Calculated properties

compound & symmetry & theory & bulk modulus B$_0$ [GPa] \\
\hline
Ti$_3$Nb$_2$C$_4$ & C2/m & PET-OMat-S (machine-learned potential) & 206 \\